First-principles data

Q: What does r2SCAN give for TlGaMo2O8 (space group P-3m1)?
A: The atomic volume is 17 A^3/atom.